Task: estimate the r2SCAN+rVV10 result for cubic zinc-blende GaN with 37.5% of the cations substituted by Zn and 12.5% by Mo (zero stress, one Ga<sub>24</sub>Zn<sub>18</sub>Mo<sub>6</sub>N<sub>48</sub> special quasirandom structure (SQS)) (remark: not checked against measurements).
Answer: lattice constant a 4.559 angstrom